At the WC level, La2Cl3Br3 in P-6 shows a volume of 27.9 Å³/atom.
According to PBE, Ni2Ge in Pnma has a volume of 12.0 Å³/atom.
According to PBE+U, monoclinic Mn4Nd3CaO12 in #6 has a volume of 11.9 Å³/atom.
At the PBEsol level, rhombohedral Ti2SrBaO6 in #160 (-2% biaxial strain in the (0001) plane) shows a volume of 12.0 Å³/atom.